Calculated properties

compound; case; method; remark; minimum He ion energy to give the threshold recoil [eV]; minimum Ne ion energy to give the threshold recoil [eV]; minimum Ar ion energy to give the threshold recoil [eV]; minimum Kr ion energy to give the threshold recoil [eV]; minimum Xe ion energy to give the threshold recoil [eV]; minimum electron energy to give the threshold recoil [keV]
initially bare Al(111), then modified (added O: 3.6 per nm²); recoil ejection of Al from the surface, kick along the outward normal to the Al atom, which has 6 Al-Al and 2 Al-O bonds to the surface and lies 0.61 Å below the highest atom, 0.83 nm² cell at 0 K; r2SCAN molecular dynamics; "this method missed its lab check on differences between elements' cohesive energies; from the kinematics of one elastic head-on hit from behind, so not a sputtering threshold"; 14.8; 6.81; 6.92; 9.04; 11.8; 76.3
fully H-terminated Si(111) surface dosed with a further 3.5 H atoms per nm²; recoil ejection of H from the surface, primary knock-on atom H in the topmost position, 1 H–Si bond to the slab, directed along the normal toward vacuum, 1.15 nm² cell, 0 K; r2SCAN molecular dynamics; "this method missed its lab check on differences between elements' cohesive energies; from the kinematics of one elastic head-on hit from behind, so not a sputtering threshold"; 6.23; 22.1; 41.7; 85.3; 132; 1.84
(100) surface of TiN, initially bare, where 8.4 N per nm² are each replaced by 3 F; recoil ejection of F from the surface, primary knock-on atom F in the topmost position, 1 F–Ti bond to the slab, directed along the normal toward vacuum, 0.71 nm² cell, 0 K; r2SCAN molecular dynamics; "not checked against measurements; the fragment may still share charge with the slab where its flight was stopped; from the kinematics of one elastic head-on hit from behind, so not a sputtering threshold"; 12.8; 7.39; 8.45; 12.3; 16.7; 60.4
tungsten (110) (clean starting surface, added hydrogen coverage 7.1 nm⁻²); recoil ejection of H from the surface, outermost H atom with 3 H-W bonds to the surface, recoil along the outward surface normal, 0.85 nm² cell, 0 K; r2SCAN molecular dynamics; "this method missed its lab check on differences between elements' cohesive energies; from the kinematics of one elastic head-on hit from behind, so not a sputtering threshold"; 4.93; 17.5; 33.0; 67.5; 105; 1.46
Ge(100)-(2×1) where each dimer bears one SH on one atom and one H on the other, the SH all on the same side of the row; recoil ejection of H from the surface, PKA: H with 1 H–Ge bond to the surface, depth from topmost atom: 0.89 Å, direction: outward normal, cell: 1.28 nm², temperature: 0 K; r2SCAN molecular dynamics; "this method missed its lab check on differences between elements' cohesive energies; from the kinematics of one elastic head-on hit from behind, so not a sputtering threshold"; 5.03; 17.8; 33.7; 68.8; 107; 1.49
initially bare Cu(111), then modified (added H: 9.1 per nm²); recoil ejection of H from the surface, kick along the outward normal to the H atom, which has 3 H-Cu bonds to the surface and is outermost, 0.66 nm² cell at 0 K; r2SCAN molecular dynamics; "this method missed its lab check on differences between elements' cohesive energies; from the kinematics of one elastic head-on hit from behind, so not a sputtering threshold"; 4.13; 14.6; 27.6; 56.5; 87.7; 1.22
fluorinated m-HfO2(-111) slab with F coverage of 18.3 nm⁻²; recoil ejection of F from the surface, kick 50° from the outward normal at a random open azimuth to the outermost F, which has 1 F-Hf bond to the surface, 1.31 nm² cell at 0 K; r2SCAN molecular dynamics; "not checked against measurements; a weaker kick sends it skimming sideways, and might free it in the end; from the kinematics of one elastic head-on hit from behind, so not a sputtering threshold"; 18.6; 10.7; 12.2; 17.7; 24.2; 85.3
GaAs(100)-(2×2), ending in As-S pairs; recoil ejection of As from the surface, kick along the outward normal to the As atom, which has 2 As-Ga and 1 As-S bonds to the surface and is outermost, 1.28 nm² cell at 0 K; r2SCAN molecular dynamics; "not checked against measurements; from the kinematics of one elastic head-on hit from behind, so not a sputtering threshold"; 34.1; 9.82; 7.24; 6.59; 7.10; 189
monolayer of MoS2, then modified (S replaced by Cl: 2.9 per nm²); recoil ejection of Mo from the surface, kick along the outward normal to the Mo atom, which has 4 Mo-S and 2 Mo-Cl bonds to the surface and lies 1.90 Å below the highest atom, 1.40 nm² cell at 0 K; r2SCAN molecular dynamics; "not checked against measurements; it passes close to another atom; from the kinematics of one elastic head-on hit from behind, so not a sputtering threshold"; 77.3; 20.7; 14.3; 11.9; 12.2; 379